Simulation summary

Crystal, Symmetry, Case, Method, Volume [Å^3/atom]
BaP3, "C2/m, no. 12", +3% biaxial strain in the (100) plane, r2SCAN meta-GGA, 26
SrCa2LaRh, "P4/mmm, no. 123", -, DFT (PBEsol), 35